Calculated properties

Calculations on the reaction P-O + H2 → P-H + H-O of one molecule with one P-O bond in phosphosilicate glass (P/Si molar ratio 0.125, simulated as Si32P4O74) (one 1.59 Å bond taken as typical, in a 133° P–O–P linkage with 4 O on the attacked P and 2 P on the leaving-group O, once the product has formed) with r2SCAN+rVV10 (remark: the glass is a bond-switching model) yield a net atomic charge on the attacked P (Bader) of 3.50 e, a net Bader charge on the departing O of -1.45 e, a QTAIM charge of the molecule's attacking H atom of -0.48 e and a net atomic charge of the transferred H from Bader analysis of 0.68 e.